formula	symmetry	system	theory	result
CdSnSe2	P4/mmm, no. 123	-	r2SCAN	D(E) averaged from about 0.2 eV below to about 0.2 eV above E_F 0.163 states/eV per atom; mean magnitude of the group velocity on the Fermi surface 7.641 10⁵ m/s
barium diazenide (BaN2)	C2/c, no. 15	-1.2% strain applied along the [100] axis	PBEsol	theoretical E_gap 0.0 eV
Ni8GeSi3	Imm2	at 2 GPa	PBEsol	D(E) averaged from about 0.4 eV below to about 0.4 eV above E_F 0.503 states/eV per atom
half-Heusler NiErSb	-	-	PBE	net magnetization 0.9 μB/atom